{"compound": "monoclinic hafnia", "space_group": "P2₁/c", "system": "substitutional titanium impurity at the hafnium site (Ti_Hf), overall spin moment 0 μB when the defect charge is 0, 1 μB when it is -1", "method": "HISS", "remark": "such values missed their lab check", "Franck–Condon shift d_FC in charge state 0, from the geometry of charge state -1 [eV]": 1.11, "Huang-Rhys parameter for charge state 0, from the relaxed geometry of charge state -1": 18, "effective vibrational quantum ħΩ at charge 0 along the generalized coordinate Q between charge states 0 and -1 [meV]": 55, "Franck–Condon shift d_FC in charge state -1, from the geometry of charge state 0 [eV]": 1.15, "Huang-Rhys parameter for charge state -1, from the relaxed geometry of charge state 0": 20, "effective vibrational quantum ħΩ at charge -1 along the generalized coordinate Q between charge states 0 and -1 [meV]": 52}